First-principles data

Formula; Symmetry; experiment; Theory; Remark; Result
Ca₄N₂HBr; R3̄m, rhombohedral; -; r2SCAN; -; "bandgap pressure coefficient αP -9.5 meV/GPa; calculated dE_g/d ln V 0.53 eV; calculated derivative of the smallest direct gap with respect to ln V 0.53 eV; modulus of hydrostatic compression 56.1 GPa"
Ce₂(CN₂)NCl; Cmmm, orthorhombic; -; r2SCAN; -; "bandgap pressure coefficient αP -21.9 meV/GPa; calculated dE_g/d ln V 1.69 eV; calculated derivative of the smallest direct gap with respect to ln V 1.39 eV; d ln μ/d ln V of the magnetic moment μ 0.15; modulus of hydrostatic compression 77.3 GPa"
Ca4Al6WO16; I-4; Ca4Al6WO16 (sodalite type): bulk modulus = 59 GPa; r2SCAN; -; "bandgap pressure coefficient αP 52.9 meV/GPa; calculated dE_g/d ln V -4.46 eV; calculated derivative of the smallest direct gap with respect to ln V -4.46 eV; modulus of hydrostatic compression 84.3 GPa"
C₁₄H₁₂S₆; C2/c, monoclinic; -; r²SCAN+rVV10; -; "bandgap pressure coefficient αP -107 meV/GPa; calculated dE_g/d ln V 1.24 eV; calculated derivative of the smallest direct gap with respect to ln V 1.24 eV; modulus of hydrostatic compression 11.6 GPa"
Ba₂CoTeO₆; Fm3̄m, cubic; -; r²SCAN+U; -; "bandgap pressure coefficient αP 21.7 meV/GPa; calculated dE_g/d ln V -2.87 eV; calculated derivative of the smallest direct gap with respect to ln V -3.00 eV; d ln μ/d ln V of the magnetic moment μ 0.04; modulus of hydrostatic compression 132 GPa"
Bi₃O₄Cl; C2/c, monoclinic; -; r2SCAN; -; "bandgap pressure coefficient αP -53.7 meV/GPa; calculated dE_g/d ln V 2.12 eV; calculated derivative of the smallest direct gap with respect to ln V 1.76 eV; modulus of hydrostatic compression 39.4 GPa"
C₁₆H₁₆; P4̄n2, tetragonal; -; r²SCAN+rVV10; -; "bandgap pressure coefficient αP -96.5 meV/GPa; calculated dE_g/d ln V 1.30 eV; calculated derivative of the smallest direct gap with respect to ln V 1.61 eV; modulus of hydrostatic compression 13.5 GPa"
potassium nonahydridorhenate; P6̄2m, hexagonal; -; r2SCAN; -; "bandgap pressure coefficient αP -67.3 meV/GPa; calculated dE_g/d ln V 1.31 eV; calculated derivative of the smallest direct gap with respect to ln V 0.19 eV; modulus of hydrostatic compression 19.5 GPa"
MoSb₄O₁₂; I4/mmm, tetragonal; -; r²SCAN+U; -; "bandgap pressure coefficient αP 56.6 meV/GPa; calculated dE_g/d ln V -9.60 eV; calculated derivative of the smallest direct gap with respect to ln V -9.44 eV; d ln μ/d ln V of the magnetic moment μ 0.27; modulus of hydrostatic compression 169 GPa"
cesium aluminate; Fd3̄m, cubic; -; r2SCAN; -; "bandgap pressure coefficient αP 83.2 meV/GPa; calculated dE_g/d ln V -8.50 eV; calculated derivative of the smallest direct gap with respect to ln V -8.53 eV; modulus of hydrostatic compression 102 GPa"
RhGeTe₃; R3̄, rhombohedral; -; r²SCAN+rVV10; -; "bandgap pressure coefficient αP -278 meV/GPa; calculated dE_g/d ln V 7.41 eV; calculated derivative of the smallest direct gap with respect to ln V 2.79 eV; modulus of hydrostatic compression 26.7 GPa"
double perovskite Sr₂SmNbO₆; -; -; r2SCAN; 4f levels left out; "bandgap pressure coefficient αP 13.5 meV/GPa; calculated dE_g/d ln V -1.92 eV; calculated derivative of the smallest direct gap with respect to ln V -2.74 eV; modulus of hydrostatic compression 143 GPa"
Ba₃SrZn₂W₂O₁₂; R3m, rhombohedral; -; r2SCAN; -; "bandgap pressure coefficient αP -12.6 meV/GPa; calculated dE_g/d ln V 1.82 eV; modulus of hydrostatic compression 145 GPa"
BaAsS₂; P2₁/c, monoclinic; -; r²SCAN+rVV10; -; "bandgap pressure coefficient αP 6.6 meV/GPa; calculated dE_g/d ln V -0.21 eV; modulus of hydrostatic compression 32.7 GPa"
SrVF₇; P2₁/m, monoclinic; -; r2SCAN; -; "bandgap pressure coefficient αP -15.7 meV/GPa; calculated dE_g/d ln V 0.88 eV; calculated derivative of the smallest direct gap with respect to ln V 0.42 eV; modulus of hydrostatic compression 56.3 GPa"
LaCoF₇; P2₁/c, monoclinic; -; r²SCAN+U; -; "bandgap pressure coefficient αP 2.9 meV/GPa; calculated dE_g/d ln V -0.11 eV; calculated derivative of the smallest direct gap with respect to ln V -0.11 eV; d ln μ/d ln V of the magnetic moment μ 0.22; modulus of hydrostatic compression 36.5 GPa"